Crystal	Space group	System	Theory	Theoretical largest E<sub>g</sub> near the Fermi energy [eV]	Theoretical electronic gap between occupied and empty levels [eV]	experiment
4H-ZnS	P6<sub>3</sub>mc	neutral interstitial zinc (Zn<sub>i</sub>), supercell size: 32 atoms	HSE06@PBE	1.470	0.811	undoped ZnS (4H, P63mc): band gap = 3.85 eV